Calculated properties

The reaction Ru(acac)3 → C15H20O6Ru* + H* (by C-H scission; Ru(acac)3 = tris(acetylacetonato)ruthenium) on clean (111) surface of copper (1.48 nm² cell) was studied in r2SCAN+rVV10, where its Bader charge on the reacting C atom in the transition state equals -0.12 e and its Bader charge on the reacting H atom in the transition state equals -0.11 e.

Within r2SCAN+rVV10, the reaction CoCp(CO)2 → Co(C5H5)(CO)* + CO* (CoCp(CO)2 = dicarbonyl(cyclopentadienyl)cobalt) at a full inhibitor layer of aniline (bound by aniline → C6H6N* + ½ H2; 2.0 per nm²) on clean (0001) surface of cobalt (1.47 nm² cell) (remark: the inhibitors move aside, over an unknown barrier) is found to have a Bader charge on the reacting C atom in the transition state of 0.46 e.

Within r2SCAN+rVV10, the reaction Ru(EtCp)(NC4H4) → C11H12NRu* + H* (by C-H scission, on the surface's metal atoms; Ru(EtCp)(NC4H4) = (ethylcyclopentadienyl)(pyrrolyl)ruthenium) at a full inhibitor layer of aniline (bound by aniline → C6H6N* + ½ H2; 4.5 per nm²), less one molecule per cell, on bare TiN(100) (1.78 nm² cell) is found to have a Bader charge on the reacting C atom in the transition state of -0.45 e and a Bader charge on the reacting H atom in the transition state of 0.41 e.

The reaction Hf(NMe2)4 → C8H23HfN4* + H* (by C-H scission; Hf(NMe2)4 = tetrakis(dimethylamido)hafnium) at a full inhibitor layer of imidazole (bound by imidazole → C3H3N2* + ½ H2; 6.1 per nm²), less one molecule per cell, on bare W(110) (1.48 nm² cell) was studied in r2SCAN+rVV10 (remark: the inhibitors move aside, over an unknown barrier), where its Bader charge on the reacting C atom in the transition state equals 0.20 e and its Bader charge on the reacting H atom in the transition state equals -0.20 e.

The reaction Ru(tmm)(CO)3 → Ru(tmm)(CO)2* + CO* (Ru(tmm)(CO)3 = tricarbonyl(trimethylenemethane)ruthenium) at a full inhibitor layer of 1,2-ethanedithiol (bound by ethanedithiol → C2H5S2* + ½ H2; 3.2 per nm²), less one molecule per cell, on clean (0001) surface of ruthenium (1.57 nm² cell) was studied in r2SCAN+rVV10 (remark: an unconfirmed saddle; other bonds change too), where its Bader charge on the reacting C atom in the transition state equals 0.51 e.